DFT results

Within r2SCAN+rVV10, the etch step (*O)2Si(OH)2 + HF(g) → (*O)2SiF(OH) + H2O(g) (HF replacing OH) on amorphous SiO2 with 4.1 OH per nm² (at a site where one Si atom starts bonded to O at 1.60, O at 1.63, O at 1.64, O at 1.64 Å, 1.45 nm² cell) (remark: this method missed its lab check on barriers; one patch of a glass that a learned potential made; one site of one small amorphous model; the surface is metastable, as it has a lower form) is found to have an activation barrier (from the adsorbed state) of 0.83 eV, a transition-state energy (relative to the separated reactants) of 0.21 eV and a reverse barrier (from the adsorbed products) of 0.65 eV.